formula & system & functional & remark & Si–Si bond length [angstrom] & minimum Si–Ge bond length [angstrom] & longest Si–Ge bond length [angstrom] & distance from surface Si to the bonded Cl atom of the adsorbate [angstrom] \\
\hline
clean Si₀.₅Ge₀.₅(100)-p(2×2) with buckled dimers & surface Si atom (bonded to Si and 2 Ge, and to Cl of the adsorbate; 0.4 Å below the adsorbate-free surface's top heavy atom; one of 2 alike) beside reacted Cl2 (split into 2 × Cl (on Si)), adsorbate coverage of 0.82 per nm² & r2SCAN+rVV10 & one random arrangement of the alloy; other products may be lower & 2.36 & 2.41 & 2.51 & 2.09 \\